formula, space group, functional, ΔH_f [eV per atom]
BaSrPt₁₀, "P6/mmm, No. 191", r2SCAN, -0.6